Simulation summary

r2SCAN meta-GGA gives La₂Pt₃Hg₃ (space group Amm2, no. 38) (under biaxial strain of -0.8% in the (001) plane) a maximum distance from Pt to its first-shell neighbors of 3.149 Å and a (001) out-of-plane strain of 1.299 %.
HSE06 hybrid DFT gives Ca2PtO4 (space group Cmmm) (at 6 GPa) a maximum distance from Pt to its first-shell neighbors of 2.040 Å and a volume strain εV of -4.990 %.
r2SCAN meta-GGA gives Pt₅Cu₇ (space group Cm, no. 8) (under biaxial strain of +1.5% in the (001) plane) a maximum distance from Pt to its first-shell neighbors of 2.791 Å and a (001) out-of-plane strain of -2.283 %.
HSE06+D3 predicts that C₁₀H₁₄O₄Pt (space group P-1, no. 2) (at 4 GPa) has a maximum distance from Pt to its first-shell neighbors of 1.975 Å and a volume strain εV of -16.61 %.
r2SCAN meta-GGA predicts that PdPt5 (space group C2/m) (at 7.5 GPa) has a maximum distance from Pt to its first-shell neighbors of 2.786 Å and a volume strain εV of -2.668 %.
r2SCAN meta-GGA predicts that α-NbPt₃ (under biaxial strain of -0.5% in the (001) plane) has a maximum distance from Pt to its first-shell neighbors of 2.852 Å and a (001) out-of-plane strain of 0.465 %.
DFT (PBEsol) predicts that VPtGa (space group Cmcm, no. 63) ([010] axis strained uniaxially by -4.5%) has a maximum distance from Pt to its first-shell neighbors of 2.838 Å and a mean ε_trans of 1.596 %.
r2SCAN meta-GGA gives Pt₅Zn₃ (space group Cmmm, no. 65) ([001] axis strained uniaxially by -2%) a maximum distance from Pt to its first-shell neighbors of 2.811 Å and a mean ε_trans of 0.805 %.
DFT (PBEsol) gives YbPt₅ (space group Cm, no. 8) (under biaxial strain of -2% in the (001) plane) a maximum distance from Pt to its first-shell neighbors of 3.345 Å and a (001) out-of-plane strain of 1.881 %.
DFT (PBEsol) gives La2Pd3PtAgGa3 (space group Cm) (-1% biaxial strain in the (001) plane) a maximum distance from Pt to its first-shell neighbors of 3.048 Å and a (001) out-of-plane strain of 1.460 %.
r2SCAN meta-GGA predicts that AuCd-type MoPt ([100] axis strained uniaxially by +0.5%) has a maximum distance from Pt to its first-shell neighbors of 2.827 Å and a mean ε_trans of -0.114 %.
r2SCAN meta-GGA gives Ti₃Co₃NiPtAl₂ (space group Cm, no. 8) ([010] axis strained uniaxially by -3.6%) a maximum distance from Pt to its first-shell neighbors of 3.263 Å and a mean ε_trans of 1.190 %.
r2SCAN meta-GGA predicts that Pt2CoPdNi4Si4 (space group Amm2) has a maximum distance from Pt to its first-shell neighbors of 2.980 Å.
r2SCAN meta-GGA predicts that PdPt₃Si₄ (space group P-1, no. 2) has a maximum distance from Pt to its first-shell neighbors of 2.948 Å.
DFT (PBEsol) predicts that Fe5Co5PtNi (space group Imm2) has a maximum distance from Pt to its first-shell neighbors of 3.009 Å.
DFT (PBEsol) gives Ti2W2CoPt3Si8 (space group C2/m) (at 4 GPa) a maximum distance from Pt to its first-shell neighbors of 2.518 Å and a volume strain εV of -2.107 %.
r2SCAN meta-GGA predicts that V₆Ni₃Pt (space group Amm2, no. 38) (at 4 GPa) has a maximum distance from Pt to its first-shell neighbors of 2.658 Å and a volume strain εV of -1.706 %.
r2SCAN meta-GGA gives Pt₂Ni₃TiAl₆ (space group Amm2, no. 38) ([100] axis strained uniaxially by +0.75%) a maximum distance from Pt to its first-shell neighbors of 3.300 Å.
r2SCAN meta-GGA predicts that PtNi₂Cu₃ (space group Amm2, no. 38) has a maximum distance from Pt to its first-shell neighbors of 2.608 Å.
DFT (PBEsol) gives Co₂Pt₂NiAl₅ (space group Amm2, no. 38) ([010] axis strained uniaxially by -1.2%) a maximum distance from Pt to its first-shell neighbors of 3.000 Å and a mean ε_trans of 0.459 %.
r2SCAN meta-GGA gives NiPt (space group Pmma, no. 51) (at 6 GPa) a maximum distance from Pt to its first-shell neighbors of 2.746 Å and a volume strain εV of -2.474 %.
r2SCAN meta-GGA gives La₂Pd₄Pt₂Al (space group C2/m, no. 12) ([001] axis strained uniaxially by +1.2%) a maximum distance from Pt to its first-shell neighbors of 2.492 Å and a mean ε_trans of -0.390 %.
r2SCAN meta-GGA gives V₂Pt₃ (space group Immm, no. 71) (under biaxial strain of -3% in the (100) plane) a maximum distance from Pt to its first-shell neighbors of 2.770 Å and a (100) out-of-plane strain of 2.213 %.
r2SCAN meta-GGA predicts that WNi₅PtCu₅ (space group Cm, no. 8) (at 5 GPa) has a maximum distance from Pt to its first-shell neighbors of 2.617 Å and a volume strain εV of -2.250 %.
r2SCAN meta-GGA predicts that W2Pt4Ni3 (space group C2/m) (-2.4% uniaxial strain along [100]) has a maximum distance from Pt to its first-shell neighbors of 2.760 Å and a mean ε_trans of 0.857 %.
r2SCAN meta-GGA predicts that Ti₂Pt₃ (space group Cmcm, no. 63) has a maximum distance from Pt to its first-shell neighbors of 3.075 Å.
r²SCAN+D3(BJ) gives HfTa₂Pt₂S₁₀ (space group C2/m, no. 12) (under biaxial strain of +3% in the (001) plane) a maximum distance from Pt to its first-shell neighbors of 2.410 Å and a (001) out-of-plane strain of -2.958 %.
r2SCAN meta-GGA gives TiNiSi-type TiPtGe (under biaxial strain of -1.5% in the (001) plane) a maximum distance from Pt to its first-shell neighbors of 3.087 Å and a (001) out-of-plane strain of 1.307 %.
r²SCAN+rVV10 predicts that TiSn₂PtS₈ (space group Cm, no. 8) (at 1 GPa) has a maximum distance from Pt to its first-shell neighbors of 2.396 Å and a volume strain εV of -3.019 %.
DFT (PBEsol) predicts that Mn₂FePtNi₈ (space group Cm, no. 8) (under biaxial strain of +0.8% in the (100) plane) has a maximum distance from Pt to its first-shell neighbors of 2.582 Å and a (100) out-of-plane strain of -0.558 %.
DFT (PBEsol) predicts that Mn₅Pt (space group Cmmm, no. 65) has a maximum distance from Pt to its first-shell neighbors of 2.591 Å.
r2SCAN meta-GGA gives PtPdSi (space group Amm2, no. 38) ([100] axis strained uniaxially by +1.5%) a maximum distance from Pt to its first-shell neighbors of 2.926 Å and a mean ε_trans of -0.606 %.